Within SevenNet-l3i5 (machine-learned potential), Pt_Al[0] (next to 6 Al and 8 Ni) in PtNi₅Al₆ (Pmmm, orthorhombic) (24-atom cell, μ_i = μ_i(pure element)) is found to have a defect formation energy of 0.0 eV. The (100) face of Zr₄ZnIn (C2/m, monoclinic) (14.6 Å thick film) was studied in HISS, where its calculated band gap equals 0.0 eV. P_N (next to 1 Mg, 2 Sc and 1 Sn) in MgScSnN₃ (Cc, monoclinic) (on 1 of 24 sublattice sites) was studied in HSE06, where its calculated widest gap near the Fermi level equals 2.932 eV and its calculated gap between filled and empty levels equals 2.932 eV. Within r2SCAN, V3Si2 (P4/mbm) is found to have an energy of formation of -0.5 eV per atom. WVO4 (I41md) was studied in r2SCAN, where its lattice constant a equals 6.675 Å, its lattice constant c equals 5.598 Å, its density equals 7.955 g/cm³, its mean distance to the nearest neighbour equals 1.925 Å and its shortest distance between two atoms equals 1.880 Å. V_Sb[0] (site 1 of 2) in In₂PSb (P3̄m1, trigonal) (36 atoms/cell) was studied in HSE06, where its density of states within about 0.4 eV of the Fermi level equals 0.323 states/eV per atom. Within r2SCAN, Ir_Cu in delafossite copper indium oxide (R3̄m, rhombohedral) (on 1 of 13 sublattice sites) is found to have a substitution energy of 2.7 eV. Within HSE06, a 2D sheet of Nb₂WS₄Se₂ (remark: doubtful) is found to have a work function of 6.2 eV. Within r2SCAN, Pd_V[0] in VPd₅Au₂ (I4/mmm, tetragonal) (32-atom cell, μ_i = μ_i(pure element)) (remark: doubtful: a missing or small moment may come from starting with too little spin, or none) is found to have a defect formation energy of 0.7 eV. Within r2SCAN+SOC, the (100) face of TaW₂Mo₈ (C2/m, monoclinic) (11.2 Å thick film) is found to have a work function of 3.9 eV. Pbᵢ[0] in Pb₄S₂SeTe (C2, monoclinic) (32-atom cell, μ_i = μ_i(pure element)) was studied in PBEsol, where its defect formation energy equals 2.0 eV. Within r2SCAN, La_Cd[0] in CsLaCdTe₃ (Cmcm, orthorhombic) (36 atoms/cell) is found to have a calculated widest gap near the Fermi level of 1.587 eV and a calculated gap between filled and empty levels of 0.510 eV.